Calculated properties

1. ordered AlP₀.₂As₀.₂Sb₀.₆ (R3m): PBEsol bulk modulus K 61 GPa